Simulation summary

According to r²SCAN, scandium aluminum oxide (Sc$_2$AlO$_4$) [#227] has a shear modulus of 82 GPa and a Young's modulus of 216 GPa. At the r²SCAN level, Al$_2$Ga$_3$In$_3$Mg$_8$N$_{16}$Sr$_4$ [#8] shows a shear modulus of 69 GPa and a Young's modulus of 175 GPa. At the r2SCAN+rVV10 level, As$_3$SbSn$_2$Zn$_2$ [#5] shows a shear modulus of 33 GPa and a Young's modulus of 84 GPa. According to r2SCAN+U, lanthanum manganese titanium oxide (La$_2$MnTiO$_6$) [#14] has a shear modulus of 72 GPa and a Young's modulus of 188 GPa. According to r²SCAN, barium hafnium titanium oxide (Ba$_7$HfTi$_6$O$_{21}$) [#146] has a shear modulus of 64 GPa and a Young's modulus of 164 GPa. At the r²SCAN level, strontium calcium aluminum silicide (SrCa$_3$Al$_3$Si$_5$) [#156] shows a shear modulus of 40 GPa and a Young's modulus of 97 GPa. At the PBEsol level, intermetallic Co$_3$IrGa$_4$ [#229] shows a shear modulus of 64 GPa and a Young's modulus of 173 GPa. According to r²SCAN, C$_5$MnN$_2$Si$_6$ [#36] has a shear modulus of 152 GPa and a Young's modulus of 368 GPa. According to r²SCAN, Zr5Zn4 [I4/mmm] has a shear modulus of 50 GPa and a Young's modulus of 131 GPa. According to r2SCAN+U, NbVO4 [P-421m] has a shear modulus of 90 GPa and a Young's modulus of 236 GPa. At the r2SCAN+U level, Ti2O2Te [C2] shows a shear modulus of 51 GPa and a Young's modulus of 134 GPa. At the r²SCAN level, GeMg$_3$N [#221] shows a shear modulus of 49 GPa and a Young's modulus of 125 GPa.